Calculated properties

Formula; Space group; System; Functional; Remark; Result
SiO2 on Si0.75Ge0.25(001) strained to Si; -; "Si atom (bonded to 3 Si at 2.33 to 2.34 Å and 1 Ge at 2.37 Å; 2.6 Å from the defect's centre; 8.9 Å into the Si0.75Ge0.25 from the interface) at interstitial H (charge -1; 8.9 Å into the Si0.75Ge0.25 from the interface) in a stack"; r2SCAN ΔSCF on HSE06 geometries; "atoms' shifts narrowly missed their lab check; one small model of the interface; the alloy is an ordered stand-in; the frozen core made Si's shifts 12% too large in test molecules"; shift in the silicon 2p core-electron binding energy from its mean inside the pristine Si0.75Ge0.25 -0.52 eV
VSi2; P6222; interstitial F, most stable site, F next to 1 Si and 2 V, F taken from HF with release of H2; RPBE on rescaled r2SCAN geometries; not checked against measurements; "solution energy E_sol excluding zero-point energy 4.44 eV; energy of solution corrected for zero-point vibrations using r2SCAN frequencies 4.42 eV"
amorphous indium gallium zinc oxide with an atomic ratio of In:Ga:Zn = 1:2:1; -; "O atom (bonded to 2 In, 1 Ga and 1 Zn; 2.99 Å from the defect) at an O vacancy holding two H (charge 0; as two H on metals; the missing O was bonded to 2 Ga and 1 Zn; nearest metals Zn at 1.7 Å, Ga at 1.9 Å, Ga at 2.1 Å, Ga at 3.1 Å and Zn at 3.3 Å)"; HSE06 on r2SCAN geometries; "such values missed their lab check; a learned potential made the glass"; ¹⁷O quadrupole coupling constant (C_Q) 1.50 MHz
α-quartz silicon(IV) oxide; No. 154; Al–As complex (Al_Si–As_Si), net spin 0 μB at charge 0 and 1 μB at charge -1; r2SCAN; "one charge is never the lowest (negative U); such values missed their lab check"; "relaxation energy in charge state 0, from the equilibrium geometry of charge state -1 2.66 eV; mean number of phonons emitted (Huang–Rhys factor) on relaxing in charge state 0 from the charge -1 geometry 75; effective phonon energy at charge 0, 0/-1 configuration coordinate 32 meV; effective phonon energy at charge -1, 0/-1 configuration coordinate 36 meV; emission bandwidth at 0 K for hole capture by a center of charge -1 0.69 eV"
W diffusing along the Ir(111)/TiN(111) CSL interface (Ti termination); -; matched at 16:13 surface cells, rotated by 13.9°, TiN strained by 0.8% and 0.8%; r2SCAN; "this method missed its lab check; an idealized interface; metastable, as the host can rebuild around the defect"; ΔE_seg (reference: most stable solute site in bulk Ir, negative = segregation favored) 0.25 eV
amorphous oxide of In and Zn in the atomic ratio 1:5; -; "O atom (bonded to 1 In and 3 Zn; 2.90 Å from the defect) at an O vacancy with one H 3.5 Å away (charge -1; as H on metal; the missing O was bonded to 1 In and 3 Zn; the metals nearest to the vacant site are In at 1.6 Å, Zn at 1.9 Å, Zn at 2.6 Å, Zn at 2.6 Å and Zn at 3.0 Å)"; HSE06 on r2SCAN geometries; "such values missed their lab check; a learned potential made the glass; metals trap two of the electrons, and in HSE06 such forms are almost never as stable as charge +1; includes a lasting rearrangement of the glass"; ¹⁷O quadrupole coupling constant (C_Q) 2.59 MHz
the transition state of the gas-phase ligand exchange Ir(acac)3 + AlH3 → IrH(acac)2 + AlH2(acac); -; "singlet path; acac: acetylacetonate"; ωB97X-D3(BJ); -; "r_Ir–O (breaking bond) 2.00 Å; Mayer bond order of the breaking Ir–O bond 1.05; r_Al–H (breaking bond) 1.93 Å; Mayer bond order of the breaking Al–H bond 0.28; interatomic distance R(Ir-H) of the incipient bond 1.59 Å; BO_Mayer(Ir–H) of the forming bond 0.70"
transition state in the aqueous cleavage of the Hf-N bond of Hf(NH2)3-NHHf(NH2)3 (a cluster model of a nitrogen-rich nitride of Hf) by OH⁻; -; "3 further explicit waters, etchant at 1 mol/L, hydrolysis; at this point: Hf-N breaks"; ωB97M-V/SMD//B3LYP-D4; -; Hf(central)–N(leaving) Wiberg index 0.06
reaction of SiF4 with (CH3)3CNH2 to form SiF3NHC(CH3)3 and HF in the gas phase; -; -; PW6B95-D3(BJ)//ωB97X-D3(BJ); the same calculation in ωB97M-V missed its lab check on activation energies; 298 K activation enthalpy for the singlet channel measured from the separated-reactant asymptote 88.8 kJ/mol
glassy Ga2O3; -; "Ga atom (neighbours O at 1.81, 1.85, 1.91 and 1.92 Å; nearest metal Ga at 2.91 Å; 3.85 Å from the defect) at an O vacancy (charge +2; the missing O was bonded to 3 Ga; nearest metals Ga at 1.9 Å, Ga at 2.4 Å, Ga at 2.7 Å, Ga at 3.0 Å and Ga at 3.2 Å)"; r2SCAN; "not checked against measurements; a learned potential made the glass; without the cell's charged background, about 0.2 eV higher per unit of positive charge; with the core hole its sign may differ"; "initial-state ΔBE(Ga 1s) vs. the Ga mean in the defect-free film 0.18 eV; initial-state gallium 1s core-electron binding energy minus that of the same atom without the defect 0.71 eV"
tungsten monocarbide; No. 187; WC-type structure, in shear on (10-10) along [0001], other stresses relaxed; PBEsol; not checked against measurements; critical engineering shear strain at the stress peak 15.2 %
wurtzite Zn0.67Mg0.33O with S on 8.33% of the anion sites; -; stress-free, one quasi-random Zn32Mg16O44S4 cell, uniform polarization reversal through the layered hexagonal structure; r2SCAN+rVV10; -; "mean anion displacement relative to the cations 1.229 Å; path-averaged effective charge of an anion -1.99 e"
amorphous indium gallium zinc oxide with an atomic ratio of In:Ga:Zn = 3:1:1; -; "O atom (bonded to 3 In; 2.18 Å from the defect) at interstitial H (charge +1; as a hydroxyl; nearest metals Ga at 2.4 Å, In at 2.6 Å, Ga at 2.6 Å, In at 2.9 Å and In at 2.9 Å)"; r2SCAN; "not checked against measurements; a learned potential made the glass; without the cell's charged background, about 0.2 eV higher per unit of positive charge; with the core hole its sign may differ"; "initial-state ΔBE(O 1s) vs. the O mean in the defect-free film -0.49 eV; initial-state oxygen 1s core-electron binding energy minus that of the same atom without the defect 0.18 eV"
ordered Mg0.5Zn0.5Se; No. 115; P at the Se position (P_Se), an ordered alloy; HSE06; -; "distance between P and its nearest neighbor Se in the +3 charge state 2.30 Å; Δr(P) from the lattice site, q = +3 1.92 Å; distance between P and its nearest neighbor Se in the +2 charge state 2.27 Å; Δr(P) from the lattice site, q = +2 1.20 Å; distance between P and its nearest neighbor Zn in the +1 charge state 2.37 Å; Δr(P) from the lattice site, q = +1 0.69 Å"
monoclinic hafnium dioxide; No. 14; S–Sr complex (S_O–Sr_Hf), charge +1, spin 1/2, on the O site with 3 Hf at a mean 2.08 Å, about C1 symmetry, nucleus: S with 2 O at 1.66 to 2.03 Å, 3 Hf at 2.49 to 3.31 Å and 1 Sr at 2.74 Å, part of the defect and with the most spin; DD-PBE0 on HSE06 geometries; this charge is never the stable one; "³³S nuclear quadrupole coupling constant -48.8 MHz; Voronoi spin population of the atom 0.482 electrons"
AlH(CH3) adsorbed on Al/Sc-terminated Al3Sc(111) precovered with 2.5 (MeCp) per nm²; -; 2.03 nm² cell; r2SCAN+rVV10//rev-vdW-DF2; "the same calculation in rev-vdW-DF2 missed its lab check on clean surfaces; the surface itself rearranges; may include a further rebuilding of the surface"; E_form (ref. Al(s), CH4(g)) -0.09 eV
clean (100) surface of silicon with p(2×2) ordering of buckled dimers; -; C atom (bonded to 3 C) of intact adsorbed Pt(MeCp)Me3, coverage 0.85 per nm²; HSE06 ΔSCF on r2SCAN+rVV10 geometries; "not checked against measurements; partly dissociated, with a bond stretched by over 18%; at best metastable, as a reacted form is lower; less sure, as electrons probably drifted into a level that the hole pulls down"; core-level C 1s binding-energy shift (relative to C bonded to 3 C and Pt in gaseous Pt(MeCp)Me3) -1.17 eV
Ru(0001) with no preadsorbed species; -; band of the antisymmetric deformation of CH3 bonded to Al (2 modes per cell) at the reacting site after the step AlMe2(OiPr) → AlMe(OiPr)* + Me*, 1.0 nm² cell; PBEsol; "such values missed their lab check in r2SCAN+rVV10; the product may have lower forms"; intensity-weighted average harmonic wavenumber 1363 cm⁻¹
SnF4 (001) surface; -; reaction Sn(NH2)* + F* + NH3(g) → Sn(NH2)2* + HF(g) at a top Sn atom (originally bonded to 6 F), 1.65 nm² cell; r2SCAN+rVV10; not checked against measurements; reaction energy of the ligand's uptake 0.14 eV
gaseous MnCp(CO)(PH3)⁺; -; sextet, cation of: carbonyl(cyclopentadienyl)(phosphine)manganese; ωB97M-V//ωB97X-D3(BJ); a ground state's spin is unsure; electronic energy gap (quartet minus sextet) 0.03 eV
4H-carborundum; -; B–F complex (B_C–F_i), 4H polytype, charge +4, Cs symmetry, atom: the defect's B, with 3 C and 3 Si as neighbours; r2SCAN; -; "Einstein frequency along the stiffest axis (all other atoms fixed) 585 cm⁻¹; Einstein wavenumber along the intermediate principal axis (all other atoms fixed) 537 cm⁻¹; lowest principal Einstein frequency of the atom with the rest of the lattice held fixed 464 cm⁻¹; Einstein frequency along the stiffest axis (all other atoms fixed, 96-site supercell, single k-point) 579 cm⁻¹"
O vacancy defect near the interface of an amorphous Al2O3 film with a β-Ga2O3(-201) substrate; -; 5.0 Å into the amorphous Al2O3 from interface 1; r2SCAN; "one site in one model; one charge is only metastable; the same calculation in HSE06 missed its lab check"; ε(+1/0) − E_VBM(β-Ga2O3) 3.29 eV
h-boron nitride; -; Be–Si complex (Be_B–Si_B), at the measured lattice, charge -1, spin 1/2, about C1 symmetry, nucleus: N with 1 B at 1.40 Å, 1 Be at 1.57 Å and 1 Si at 1.66 Å, 1.66 Å from the atom with the most spin; HSE06; this charge is never the stable one; "a_iso(¹⁴N) 12.0 MHz; dipolar hyperfine coupling T of ¹⁴N (A∥ = A_iso + 2T) 5.37 MHz; ¹⁴N quadrupole coupling constant e²qQ/h -2.00 MHz; quadrupolar asymmetry parameter ηQ 0.74; Voronoi spin population of the atom 0.095 electrons; net s-electron spin within the atom's projector augmented-wave sphere 0.005 electrons"
cubic diamond (carbon); -; Hg at a substitutional site (Hg_C), charge +1, spin 3/2, about Td symmetry, nucleus: Hg with 4 C at 1.94 Å, part of the defect, 1.94 Å from the atom with the most spin; HSE06; the isotropic part lacks core polarization; "isotropic ¹⁹⁹Hg hyperfine coupling a -1251 MHz; anisotropic ¹⁹⁹Hg hyperfine constant b (A∥ = a + 2b) 0.00 MHz"
amorphous In-Zn oxide (In:Zn = 2:1); -; "O atom (bonded to 2 In and 1 Zn; to 3 In and 1 Zn without the defect; 2.88 Å from the defect) at an O vacancy holding one H (charge +1; as H on metal; the missing O was bonded to 3 In; nearest metals In at 1.7 Å, In at 2.0 Å, In at 3.3 Å, Zn at 3.5 Å and In at 3.6 Å)"; HSE06 on r2SCAN geometries; "such values missed their lab check; a learned potential made the glass; includes a lasting rearrangement of the glass"; ¹⁷O quadrupole coupling constant (C_Q) 2.99 MHz
bare wurtzite ZnO(10-10); -; ordered monolayer of the carboxylic acid C12H22O2 (R-COOH → RCOO* + H*, R = undec-10-enyl, H* on a surface anion); rev-vdW-DF2; this kind of calculation missed its lab check; optimal packing density among 2.98, 3.98 and 4.47 (lowest energy per molecule) 2.98 molecules/nm²
CH3NH2 on Pt(111); -; -; detailed balance with unit sticking on optB88-vdW//rev-vdW-DF2; the same calculation in rev-vdW-DF2 missed its lab check on binding energies; "lg(k_des/s⁻¹) at T = 200 °C 2.5; lg(k_des/s⁻¹) at T = 300 °C 4.9; lg(k_des/s⁻¹) at T = 400 °C 6.6"
amorphous oxide of In and Ga in the atomic ratio 2:1; -; "O atom (bonded to 2 In and 1 Ga; 3.89 Å from the defect) at an O vacancy holding one H (charge -1; as H on metal; the missing O was bonded to 2 In and 2 Ga; nearest metals In at 1.9 Å, Ga at 2.1 Å, In at 2.2 Å, Ga at 2.3 Å and Ga at 3.4 Å)"; r2SCAN; "such values missed their lab check; a learned potential made the glass; it may ionize in a larger cell; metals trap two of the electrons, and in HSE06 such forms are almost never as stable as charge +1; includes a lasting rearrangement of the glass"; "¹⁷O quadrupole coupling constant (C_Q) -3.57 MHz; ηQ 0.89"
zinc blende aluminium antimonide; -; Cu at the Al position (Cu_Al); r2SCAN+rVV10 with HSE06 band edges; this method missed its lab check on levels; "zero-phonon line energy E_ZPL for capture of an electron by the defect with charge -1 0.91 eV; E_rel (e⁻ capture at q = -1) 0.10 eV; full width at half maximum of the emission band at 300 K for electron capture at charge -1 0.17 eV"
metathesis reaction WH(O)2Cl + AlH3 → WH2(O)2 + AlH2Cl in the gas phase; -; -; transition-state theory with Eckart tunneling on ωB97M-V//ωB97X-D3(BJ); "not checked against measurements; in ωB97M-V at 300 °C it's limited by collisions, so only an upper bound; overstated, as the saddle lies below the reactants; the pair may be trapped as a complex"; "base-10 logarithm of the limiting high-pressure rate constant k∞ in cm³ molecule⁻¹ s⁻¹ at 100 °C -9.4; base-10 logarithm of the limiting high-pressure rate constant k∞ in cm³ molecule⁻¹ s⁻¹ at 200 °C -9.3; base-10 logarithm of the limiting high-pressure rate constant k∞ in cm³ molecule⁻¹ s⁻¹ at 300 °C -9.3; base-10 logarithm of the limiting high-pressure rate constant k∞ in cm³ molecule⁻¹ s⁻¹ at 400 °C -9.3"
bare bixbyite Y2O3(111); -; "C atom (in C2H5O; bonded to 3 H and C) of reacted EtOH (split into C2H5O (on Y) and H (on O)), coverage 0.52 per nm²"; PBEsol ΔSCF on r2SCAN+rVV10 geometries; "not checked against measurements; other products may be lower"; core-level C 1s binding-energy shift relative to C bonded to 3 H and C in gaseous EtOH -0.61 eV
NiSi(010) (clean surface, Pnma indexing, b = shortest axis); -; "C atom (bonded to 3 H and O; one of 4 alike) of intact adsorbed Ti(OMe)4, coverage 0.89 per nm²"; r2SCAN on r2SCAN+rVV10 geometries; "the thin slab distorts; the surface is metastable, as it has a lower form; partly dissociated, with a bond stretched by over 18%"; "net Bader charge of the carbon atom in the ground state 0.44 e; QTAIM charge of C in the presence of the core hole, including the hole's charge -0.63 e; adsorbate Bader electron gain in the core-hole state (overstates charge transfer) 0.53; spread of the C 1s initial-state shifts across like atoms (highest minus lowest) 0.34 eV"